compound & symmetry & system & functional & remark & result \\
\hline
antipolar orthorhombic Pbca ZrO2 with an indium cation fraction of 6.25% and a compensating oxygen-vacancy concentration of 1.56% of O sites & - & epitaxial constraint: polar phase (001), biaxial strain -2%, orientation of lowest energy for this phase, 1 SQS, Zr30In2O63 & r²SCAN+rVV10 & - & effective coordination number (ECN) of In 6.3; average first-shell bond length of In 2.185 Å; effective coordination number (ECN) of Zr 6.7; average first-shell bond length of Zr 2.146 Å; effective coordination number (ECN) of O 3.4; average first-shell bond length of O 2.146 Å \\
reaction AlH* → Al* + H* on Al/Cu-terminated η2-CuAl(001) (axes b < c < a) & - & - & rev-vdW-DF2 & this method puts whole depositions too far uphill & reaction energy with each species adsorbed separately 0.19 eV \\
fully OH-covered Si-face 4H-SiC(0001) surface (one OH on each surface Si) & - & band of the Si-O stretch of OH bonded to Si (mixed with the bend of OH bonded to Si; motion of the slab's own bonds; 9 modes per cell) at the reacting site after the step O-H* + HfCl4 → O-HfCl3* + HCl, cell area 1.0 nm² & PBEsol & not checked against measurements; an idealized termination; the product may have lower forms; rough, from few k-points & per-cell infrared absorption intensity summed over x and y in the surface plane 360 km/mol \\
gas-phase formation of SiH2(CH3)2 and SiH3CH3 from SiH(CH3)3 and SiH4 via ligand exchange & - & - & ωB97X-D3(BJ) & - & change in entropy from reactants to products at 298 K and 1 bar 16.8 J/(mol K); reaction zero-point energy change ΔE_ZPE 2.9 kJ mol⁻¹ \\
amorphous indium-zinc oxide (2:1 In:Zn) & - & Zn atom (bonded to 4 O at 1.93 to 2.09 Å), melt-quench model no. 5, without defects & HSE06 on r²SCAN geometries & such values missed their lab check; a learned potential made the glass & ⁶⁷Zn NQCC (C_Q) 29.0 MHz \\
AlN(10-10) with OH and H coadsorbed one per site on all first-layer Al and N atoms respectively & - & band of the C-H stretch of CH3 bonded to N (the 3rd highest in wavenumber of 3 such; one mode per cell) at the reacting site after the step O-H* + Hf(NMe2)4 → O-Hf(NMe2)3* + HNMe2, cell area 0.9 nm² & PBEsol & not checked against measurements; the product may have lower forms; rough, from few k-points & per-cell infrared absorption intensity summed over x and y in the surface plane 73 km/mol \\
bare (111)-oriented iridium surface & - & N atom (bonded to 2 C and Zr, and to Ir of the surface; one of 2 alike) of intact adsorbed Zr(NEtMe)4, coverage 0.63 × 10¹⁴ cm⁻² & r²SCAN on r²SCAN+rVV10 geometries & - & initial-state Bader charge of N (no core hole) -1.13 e; Bader charge of N with the core hole (hole charge included) -1.15 e; gain in QTAIM electron population of the adsorbate due to the core hole (exaggerates the charge transfer) 0.66; spread of the N 1s initial-state shifts across like atoms (highest minus lowest) 0.06 eV \\
fluorinated α-Al2O3(0001) with 10.2 F/nm² & - & ligand transfer F* + SiCl2(CH3)2 → Cl* + SiFCl(CH3)2, which hands Cl to a top Al atom (originally bonded to 2 O and 2 F), 1.37 nm² surface cell & r²SCAN+rVV10 & not checked against measurements; the starting site has a lower form & energy of the most strongly bound state found relative to the separated reactants -1.24 eV; ΔE (most strongly bound state found → separated products) 0.97 eV \\
surface reaction HCl* + O* → OH* + Cl* on the Rh(100) surface & - & - & harmonic transition-state theory on RPBE//rev-vdW-DF2 & no saddle, as the path falls straight to the products; a reactant or product has no intact minimum & log10(k_rev/s⁻¹) at 300 °C, per site at unit coverages 0.6 \\
Si(001)-2×1 surface with a single subsurface Ge atom beneath the reactive site, otherwise clean & - & reaction SiH3* → SiH2* + H* (decomposition of an adsorbed fragment; the group's H moves to a surface Si atom that is three or more bonds from its site) at the two atoms of one dimer (Si-SiH3 and Si-H), 2.36 nm² surface cell & RPBE//r²SCAN+rVV10 & r2SCAN+rVV10 missed its lab check on barriers; a bare dimer is flat rather than buckled in some state; a spin crossing wasn't calculated; a structure isn't fully relaxed & activation barrier 1.15 eV; activation energy of the reverse reaction 0.41 eV \\
indium gallium zinc oxide & P2/m, no. 10 & defect pair of a substitutional W impurity at the In site and a substitutional Hf impurity at the In site, ordered cation sublattice, on the In site of 6 O neighbours (2.19 Å mean bond length) and the In site of 6 O neighbours (2.19 Å mean bond length), net spin 1 μB at +3, 2 μB at +2, in a metastable state at +2 & r2SCAN & the pair isn't bound at some charges & mass-weighted structural difference ΔQ = (Σ m_i ΔR_i²)^½ between charge states +3 and +2 4.49 amu^½ Å; ΔR_max between charge states +3 and +2 0.47 Å \\
H12Si108 model of a-Si:H with 10% H & - & reaction Si-H + NH3 → Si-NH2 + H2 of one molecule with one Si-H bond, at one 1.5 Å bond picked as typical, with the attacked Si bonded to H at 1.50, Si at 2.35, Si at 2.36 and Si at 2.36 Å, and the leaving H to 1 Si, with the molecule beside it, before it reacts & r²SCAN+rVV10 & a learned potential made the glass & net charge on the attacked Si by Bader partitioning 1.19 e; net Bader charge on the departing H -0.64 e; Bader charge on the N atom of the molecule -1.43 e; Bader charge of the transferred hydrogen 0.44 e \\